Computed values

According to r²SCAN+rVV10 on rev-vdW-DF2 geometries, an ordered monolayer of the thiol C8H18S (R-SH → RS* + ½ H2, R = octyl) on clean tungsten (110) surface (remark: not checked against measurements; a small difference, which magnifies errors) has a reaction energy per added molecule (on going from 3.54 to 4.04 per nm², negative if favourable) of -3.1 eV and a reaction energy per added molecule (on going from 4.04 to 4.72 per nm², negative if favourable) of -3.0 eV. According to ωB97M-V without VV10//ωB97X-D3(BJ), gaseous RuCp(SiH3)(CO) (name: carbonyl(cyclopentadienyl)(silyl)ruthenium) has a dipole moment of 2.48 D. According to r²SCAN+rVV10//rev-vdW-DF2, the reaction Ru(C6H6)(chd)* → Ru(cyclo[CCHCHCHCHCH])(chd)* + H* on Ru(0001) precovered with 1.3 chd per nm² (1.59 nm² cell, chd: 1,3-cyclohexadiene) (remark: the same calculation in rev-vdW-DF2 missed its lab check on clean surfaces' barriers; the search may have missed a lower arrangement of the layer; any barrier to entering the layer is left out) has an energy of the transition state relative to the gas-phase reactant of -0.83 eV. At the HSE06 level, V_O in a-In-Zn-O (In:Zn = 1:5) (mean over samples, Fermi level at the conduction band minimum, against ½O2) (remark: a learned potential made the glass; not checked against measurements) shows a lowest formation energy plus long-range migration barrier (charge +2) of 3.15 eV. According to r²SCAN+rVV10//rev-vdW-DF2, CHCHCHCHCCHC on Ni(111) (remark: the same calculation in rev-vdW-DF2 missed its lab check) has a formation energy (against CH4(g) and H2(g)) of 8.34 eV. At the HSE06 on r²SCAN geometries level, an O atom (bonded to 1 Ga and 2 Zn at 1.84 to 2.00 Å) in amorphous InGaZnO4 of low density (4.75 g/cm³) (defect-free, quenched sample 1) (remark: such values missed their lab check; a learned potential made the glass) shows a quadrupole coupling C_Q of ¹⁷O of 5.63 MHz. According to scalar-relativistic r²SCAN, an isolated pair of neutral Mn and Au atoms (lowest electronic state found, positive if the Au end is positive) has a dipole moment (0.3 Å apart) of -0.09 D, a dipole moment (0.35 Å apart) of -0.74 D, a dipole moment (0.4 Å apart) of -0.20 D, a dipole moment (0.45 Å apart) of 0.65 D, a dipole moment (0.5 Å apart) of 2.94 D and a dipole moment (0.6 Å apart) of -1.50 D. At the harmonic transition-state theory on optB88-vdW//rev-vdW-DF2 level, the reaction AlH3(N(CH3)3)* → AlH3* + N(CH3)3* on Al/Ir-terminated IrAl(110) (remark: the same calculation in rev-vdW-DF2 missed its lab check on barriers; a bond is so stretched that an adsorbate may be little more than its pieces; it probably has a faster way to split) shows a log10 of the backward rate constant in s⁻¹ (300 °C, per site at unit coverages) of 7.9.